Computed values

MACE-MPA-0 (machine-learned potential) gives rhombohedral Ba2CuZn [R3m, #160] a cell volume per atom of 38.5 Å3/atom.

rVV10 gives Mo3Re2S7Te3 [Cm] a cell volume per atom of 21.0 Å3/atom.